Calculated properties

With optPBE-vdW, we obtain for MoFe4 (I4/m, #87) a net spin moment of 1.66 μB per atom.